DFT results

compound	space group	system	method	remark	result
Pd4Si	-	(101) film, about 9 Å thick	DFT-PBEsol	-	density of electronic states g(E) within roughly 0.2 eV on either side of the Fermi level 0.446 states/eV per atom
Sc6IrCo5	Cmmm	(010) facet, t_film = 6.6 Å	BEEF-vdW	-	density of electronic states g(E) within roughly 0.2 eV on either side of the Fermi level 1.079 states/eV per atom; spin polarization ratio near the Fermi energy -43.06 %; maximum atom-resolved spin moment 0.833 Bohr magnetons
ordered Zr0.5Ti1.5Ge	I4mm	(100) facet, t_film = 3.7 Å	hybrid DFT (HSE06)	-	density of electronic states g(E) within roughly 0.2 eV on either side of the Fermi level 0.693 states/eV per atom
BaPdGe3	I4mm	(100) facet, t_film = 9.1 Å	HSE12s	doubtful	density of electronic states g(E) within roughly 0.2 eV on either side of the Fermi level 0.335 states/eV per atom
Ca2LaZn3	P4/mmm	(110) facet, t_film = 10.2 Å	r2SCAN+SOC	-	density of electronic states g(E) within roughly 0.2 eV on either side of the Fermi level 0.858 states/eV per atom
Ca2AgIn	Fm-3m	(110) facet, t_film = 5.3 Å	DFT (r2SCAN)	doubtful	density of electronic states g(E) within roughly 0.2 eV on either side of the Fermi level 0.469 states/eV per atom
Ti3ZnAl	Cmcm	(001) surface, 7.8 Å film	hybrid DFT (HSE06)	-	density of electronic states g(E) within roughly 0.2 eV on either side of the Fermi level 0.829 states/eV per atom
Ti3Ru	P4/mmm	(110) facet, t_film = 4.3 Å	hybrid DFT (HSE06)	-	density of electronic states g(E) within roughly 0.2 eV on either side of the Fermi level 0.771 states/eV per atom
ordered MnAs0.5Sb0.5	P-6m2	(11-20) facet, t_film = 3.7 Å	DFT-PBEsol	-	density of electronic states g(E) within roughly 0.2 eV on either side of the Fermi level 0.621 states/eV per atom; maximum atom-resolved spin moment 2.807 Bohr magnetons
AlB2-type ZrB2	P6/mmm	-	hybrid DFT (HSE06)	-	density of electronic states g(E) within roughly 0.2 eV on either side of the Fermi level 0.096 states/eV per atom
ZnInSn	F-43m	(110) facet, t_film = 9.3 Å	DFT-PBEsol	doubtful	density of electronic states g(E) within roughly 0.2 eV on either side of the Fermi level 0.499 states/eV per atom
Ca3Ag2Ge4	C2/m	(010) facet, t_film = 4.4 Å	BEEF-vdW	-	density of electronic states g(E) within roughly 0.2 eV on either side of the Fermi level 0.583 states/eV per atom
MgAg2Cu	Fm-3m	(110) facet, t_film = 11.1 Å	hybrid DFT (HSE06)	-	density of electronic states g(E) within roughly 0.2 eV on either side of the Fermi level 0.273 states/eV per atom
VHfNbC3	P3m1	(11-20) facet, t_film = 9.4 Å	hybrid DFT (HSE06)	-	density of electronic states g(E) within roughly 0.2 eV on either side of the Fermi level 0.303 states/eV per atom
Sb5Se8	F-43m	(001) facet, t_film = 17.5 Å	rev-vdW-DF2	doubtful: the cells may differ in a second way, such as a distortion that only some of them made, so their differences needn't come from the stated change	density of electronic states g(E) within roughly 0.2 eV on either side of the Fermi level 0.225 states/eV per atom
TiV4Cr	C2/m	(010) facet, t_film = 4.1 Å	r2SCAN+rVV10	-	density of electronic states g(E) within roughly 0.2 eV on either side of the Fermi level 1.493 states/eV per atom
Rh2ZnIn2	P4/mbm	(100) facet, t_film = 13.0 Å	hybrid DFT (HSE06)	-	density of electronic states g(E) within roughly 0.2 eV on either side of the Fermi level 0.348 states/eV per atom
MgY2Rh3	P-3m1	(10-10) facet, t_film = 12.1 Å	DFT-PBEsol	doubtful	density of electronic states g(E) within roughly 0.2 eV on either side of the Fermi level 0.392 states/eV per atom
MnFe3Co	Cm	(010) facet, t_film = 7.9 Å	hybrid DFT (HSE06)	-	density of electronic states g(E) within roughly 0.2 eV on either side of the Fermi level 0.335 states/eV per atom; spin polarization ratio near the Fermi energy -40.00 %; maximum atom-resolved spin moment 3.870 Bohr magnetons
Sc2RuCo	P4/mmm	(110) facet, t_film = 8.8 Å	DFT (r2SCAN)	-	density of electronic states g(E) within roughly 0.2 eV on either side of the Fermi level 0.924 states/eV per atom
Sc3SiSe2	C2/c	(010) surface, 17.2 Å film	DFT (r2SCAN)	-	density of electronic states g(E) within roughly 0.2 eV on either side of the Fermi level 0.389 states/eV per atom
Sc2Pd2Ga	Immm	(100) surface, 8.5 Å film	vdW-DF3-opt1	-	density of electronic states g(E) within roughly 0.2 eV on either side of the Fermi level 0.789 states/eV per atom
ZrTa5Mo6	Immm	(001) facet, t_film = 6.8 Å	DFT-PBEsol	-	density of electronic states g(E) within roughly 0.2 eV on either side of the Fermi level 1.078 states/eV per atom
GdPt2Si2	P4/nmm	(100) surface, 6.3 Å film	hybrid DFT (HSE06)	-	density of electronic states g(E) within roughly 0.2 eV on either side of the Fermi level 0.450 states/eV per atom; spin polarization ratio near the Fermi energy -2.61 %; maximum atom-resolved spin moment 7.212 Bohr magnetons